With PET-OMat-S (machine-learned potential), we obtain for TlSe-type In0.5Ga0.5Se (under biaxial strain of +3.6% in the (001) plane) a strain-induced change in total energy of 8.883 meV per atom and a mean in-plane stress σ∥ (positive = tensile) of 1.363 GPa.